Simulation summary

[DFT (r2SCAN)] V3SnC (Cmcm): electronic DOS at the Fermi energy = 0.39 per eV per atom
[DFT (r2SCAN)] Sn3Ca3Sr4N2 (Cmmm): electronic DOS at the Fermi energy = 0.069 per eV per atom